Calculated properties

ScZrW₂MoC₅ in P6₃mc / r²SCAN / net magnetization: 0.0 μB per atom